First-principles data

The reaction O-H* + Si2H6 → O-SiH2(SiH3)* + H2 on amorphous SiO₂ surface bearing 4.1 OH groups per nm² (A = 1.45 nm² per cell) was studied in rev-vdW-DF2//r²SCAN+rVV10 (remark: r2SCAN+rVV10 missed its lab check on barriers; one patch of a glass that a learned potential made; the slab has a lower form), where its activation barrier (from the adsorbed state) equals 1.55 eV and its transition-state energy (relative to the separated reactants) equals 1.04 eV.